According to r2SCAN+rVV10, trigonal RbHgPaCl₆ (space group P-31c, No. 163) has a cell volume per atom of 36 Å^3/atom.